DFT results

DFT-PBEsol run on Al4Sb3As (R3m, #160) finished: ρ = 4.108 g cm⁻³, mean nearest-neighbor separation = 2.589 Å, lattice parameter along the a axis = 4.278 Å, length of lattice vector c = 41.93 Å, average Sb-site bond length (4 nearest neighbors) = 2.648 Å
DFT-PBEsol run on LuAu2 (I4/mmm) finished: ρ = 16.34 g cm⁻³, mean nearest-neighbor separation = 2.928 Å, lattice parameter along the a axis = 3.619 Å, length of lattice vector c = 8.832 Å, average Lu-site bond length (10 nearest neighbors) = 2.948 Å [observed: a = 3.623, c = 8.875 Å (MoSi2 type)]
DFT-PBEsol run on MgZn2S3 (I-4m2, #119) finished: ρ = 3.424 g cm⁻³, mean nearest-neighbor separation = 2.348 Å, lattice parameter along the a axis = 3.849 Å, length of lattice vector c = 16.44 Å, average S-site bond length (4 nearest neighbors) = 2.363 Å
DFT-PBEsol run on KCu2Se2 (I4/mmm) finished: ρ = 5.186 g cm⁻³, mean nearest-neighbor separation = 2.625 Å, lattice parameter along the a axis = 3.878 Å, length of lattice vector c = 13.80 Å, average K-site bond length (8 nearest neighbors) = 3.379 Å